Task: estimate the RPBE//r²SCAN+rVV10 result for the etch step (*O)3SiF + CF4(g) → (*O)2SiF2 + *OCF3 (CF4 breaking the Si-O back bond) on OH-terminated amorphous SiO2 (4.1 OH nm⁻²) (at the Si atom initially bonded to one F (1.58 Å) and three O (1.60, 1.61, 1.63 Å), 1.63 Å bond cleaved, 1.45 nm² surface cell) (remark: not checked against measurements; one patch of a glass that a learned potential made; one site of one small amorphous model; the reference surface relaxed to a lower form; the surface is metastable, as it has a lower form).
Answer: initial-state adsorption energy Ead (negative for binding) 0.25 eV and energy of reaction (infinitely separated reactants to product) -0.89 eV